First-principles data

- uncovered (111) face of CoSi2 with a terminal silicon–cobalt–silicon trilayer, surface Si atom (bonded to 3 Co and 3 Si, and to Cl of the adsorbate; 0.1 Å below the adsorbate-free surface's top heavy atom) beside reacted SiMe2Cl2 (split into C2H6ClSi (on Co) and Cl (on Co and Si)), surface coverage 0.91 nm⁻²: r2SCAN+rVV10 (remark: other products may be lower) shortest Si-Co bond distance 2.21 Å, longest Si–Co bond length 2.35 Å, shortest Si-Si bond distance 2.54 Å, length of the longest silicon–silicon bond 2.60 Å, Si–Cl(ads) bond length 2.17 Å